DFT results

With PET-OMat-S (machine-learned potential), we obtain for trigonal barium silicide (P-3m1, trigonal) (-0.75% (11-20) biaxial strain) a strain energy per atom of 0.833 meV/atom and an average in-plane normal stress (+ tensile, − compressive) of -0.679 GPa. With rev-vdW-DF2, we obtain for TiMo2Se6 (P3m1, trigonal) (shear strain of +1.8% between the [1-100] and [11-20] directions) a strain energy per atom of 1.090 meV/atom and a shear stress τ of 0.960 GPa. With MACE-MPA-0 (machine-learned potential), we obtain for Y7Ni2TeSe (Imm2, orthorhombic) (+1% uniaxial deformation along [001]) a strain energy per atom of 0.486 meV/atom and a uniaxial stress σ (positive in tension) of 0.605 GPa. With r2SCAN, we obtain for Sc6AsN5 (P31m) (+1% biaxial strain in the (0001) plane) a strain energy per atom of 1.161 meV/atom and an average in-plane normal stress (+ tensile, − compressive) of 1.137 GPa. With r2SCAN, we obtain for Na2ThSb2 (P-3m1, trigonal) (shear strain of +1.5% between the [1-100] and [11-20] directions) a strain energy per atom of 0.549 meV/atom and a shear stress τ of 0.369 GPa. With PBEsol+D3, we obtain for SrCd2As2 (P-3m1, trigonal) (+1.6% uniaxial deformation along [0001]) a strain energy per atom of 1.261 meV/atom and a uniaxial stress σ (positive in tension) of 1.133 GPa. With r2SCAN, we obtain for Ga4As3Bi (P-43m) (+3% shear strain between [001] and [110]) (remark: doubtful: the k-mesh, or the interpolation on it, may be too coarse) a strain energy per atom of 2.956 meV/atom and a shear stress τ of 1.363 GPa. Calculations on TiMnCrO6 (P312) (+1.2% shear strain between [0001] and [1-100]) with SevenNet-l3i5 (machine-learned potential) (remark: not the ground state; doubtful: the cells may differ in a second way, such as a distortion that only some of them made, so their differences needn't come from the stated change) yield a strain energy per atom of 0.061 meV/atom and a shear stress τ of 0.663 GPa. Calculations on antiperovskite Ca3SnO (+1.5% (110) biaxial strain) with r2SCAN yield a strain energy per atom of 4.164 meV/atom and an average in-plane normal stress (+ tensile, − compressive) of 2.083 GPa. Calculations on CoNiIn12 (I4/mmm, tetragonal) (-0.75% (110) biaxial strain) with PBEsol (remark: doubtful) yield a strain energy per atom of 0.880 meV/atom. Calculations on Bi8Te3 (R-3m, rhombohedral) (-0.5% (0001) biaxial strain) with MACE-MPA-0 (machine-learned potential) yield a strain energy per atom of 0.229 meV/atom and an average in-plane normal stress (+ tensile, − compressive) of -0.204 GPa. With PET-OMat-S (machine-learned potential), we obtain for Sc4NiPt3Cu4Sn4 (P-43m, cubic) (+3% (001) biaxial strain) a strain energy per atom of 4.666 meV/atom and an average in-plane normal stress (+ tensile, − compressive) of 1.639 GPa. With r2SCAN+SOC, we obtain for lanthanum zirconium oxide (Fd-3m, cubic) (+2.4% (111) biaxial strain, out-of-plane dimension fixed) a strain energy per atom of 19.41 meV/atom and an average in-plane normal stress (+ tensile, − compressive) of 8.509 GPa. Calculations on GdCu2 (Imma) (-1.5% biaxial strain in the (001) plane) with SevenNet-l3i5 (machine-learned potential) yield a strain energy per atom of 1.916 meV/atom and an average in-plane normal stress (+ tensile, − compressive) of -1.113 GPa. Calculations on α-strontium metasilicate (-1.5% (010) biaxial strain, out-of-plane dimension fixed) with rigid-ion Morse (force field) yield a strain energy per atom of 3.374 meV/atom and an average in-plane normal stress (+ tensile, − compressive) of -2.450 GPa. Calculations on CsPbInCl6 (P312, trigonal) (+1.5% (0001) biaxial strain) with PBEsol yield a strain energy per atom of 1.286 meV/atom and an average in-plane normal stress (+ tensile, − compressive) of 0.400 GPa. With r2SCAN, we obtain for Sn3Ge12Si (R3m) (-1.6% biaxial strain in the (0001) plane) (remark: doubtful) a strain energy per atom of 6.228 meV/atom. Calculations on MoSiGe (P3_212, trigonal) (+0.75% (11-20) biaxial strain) with PBEsol yield a strain energy per atom of 2.131 meV/atom and an average in-plane normal stress (+ tensile, − compressive) of 3.327 GPa. Calculations on tungstia (P4/nmm, tetragonal) (shear strain of +4.5% between the [100] and [001] directions) with PBEsol yield a strain energy per atom of 5.360 meV/atom and a shear stress τ of 2.727 GPa. With PET-OMat-S (machine-learned potential), we obtain for Zr2N2O (I4/mmm) (+3% biaxial strain in the (100) plane, other dimensions held) a strain energy per atom of 31.71 meV/atom and an average in-plane normal stress (+ tensile, − compressive) of 8.898 GPa. Calculations on In7GaSb8 (P-4m2, tetragonal) (-0.8% uniaxial deformation along [110]) with PBEsol yield a strain energy per atom of 0.192 meV/atom and a uniaxial stress σ (positive in tension) of -0.261 GPa. Calculations on TaNbPd (P4/nmm, tetragonal) (-4.5% (001) biaxial strain) with PET-OMat-S (machine-learned potential) yield a strain energy per atom of 57.90 meV/atom and an average in-plane normal stress (+ tensile, − compressive) of -11.13 GPa. Calculations on Ti3NbC2N2 (R3m, rhombohedral) (uniaxial [11-20] strain of -4.5%, laterally clamped) with GFN1-xTB (tight binding) yield a strain energy per atom of 26.39 meV/atom and a uniaxial stress σ (positive in tension) of -22.70 GPa. Calculations on TaCo2 (Fd-3m, cubic) (-1.5% uniaxial deformation along [111]) with EAM (force field) yield a strain energy per atom of 2.024 meV/atom and a uniaxial stress σ (positive in tension) of -3.333 GPa. Calculations on spinel nickel orthogermanate (+1.5% uniaxial deformation along [110]) with rigid-ion Morse (force field) yield a strain energy per atom of 1.713 meV/atom and a uniaxial stress σ (positive in tension) of 3.584 GPa. Calculations on CaY2ZrO6 (R3, rhombohedral) (shear strain of +6.75% between the [0001] and [11-20] directions) with SevenNet-0+D3(BJ) (machine-learned potential) yield a strain energy per atom of 11.53 meV/atom and a shear stress τ of 3.862 GPa. With PET-MAD-S 1.6 (machine-learned potential), we obtain for Sc2TaC2 (C2/c, monoclinic) (-3% (001) biaxial strain) a strain energy per atom of 23.97 meV/atom and an average in-plane normal stress (+ tensile, − compressive) of -9.032 GPa. With EAM (force field), we obtain for MoWPt4 (C2/m, monoclinic) (+1.6% (100) biaxial strain, out-of-plane dimension fixed) a strain energy per atom of 10.23 meV/atom and an average in-plane normal stress (+ tensile, − compressive) of 6.122 GPa. Calculations on InGaBi2 (C2/m, monoclinic) (+2.4% (001) biaxial strain, out-of-plane dimension fixed) with PET-MAD-S 1.6 (machine-learned potential) yield a strain energy per atom of 8.307 meV/atom and an average in-plane normal stress (+ tensile, − compressive) of 1.836 GPa. With r2SCAN, we obtain for Ni2In3 (P-3m1) (-1.2% uniaxial strain along [0001]) (remark: doubtful) a strain energy per atom of 1.651 meV/atom. Calculations on LuCuO2 (R-3m, rhombohedral) (-0.8% uniaxial deformation along [1-100]) with r2SCAN yield a strain energy per atom of 0.621 meV/atom and a uniaxial stress σ (positive in tension) of -1.258 GPa. With EAM (force field), we obtain for Ni6Cu5Al (Immm, orthorhombic) (+1% uniaxial deformation along [010]) a strain energy per atom of 0.324 meV/atom and a uniaxial stress σ (positive in tension) of 0.885 GPa.